Calculated properties

substrate-free ZrO₂ film 6 cation layers thick, cut parallel to the (1̄11) plane of the monoclinic P21/c crystal, with 2 H2O taken up on each face, doped with 1 Ti for Zr per 44 Å² cell, dopants in the second cation layer by r2SCAN on r2SCAN+rVV10 geometries (remark: the same calculation in r2SCAN+rVV10 missed its lab check) → E_segr relative to Ti in the middle of the slab (negative means segregation is preferred) -0.007 eV per Ti
antipolar Pbca Hf₀.₅Zr₀.₅O₂ (001) slab in vacuum (6 cation layers), indexed on a 10.0 × 5.2 × 5.1 Å cell, Hf and Zr in alternate planes, bare, doped with 1 Ti for Hf per 53 Å² cell, dopants in the outermost cation layer by LDA on r2SCAN+rVV10 geometries (remark: the same calculation in r2SCAN+rVV10 missed its lab check) → E_segr relative to Ti in the middle of the slab (negative means segregation is preferred) -1.019 eV per Ti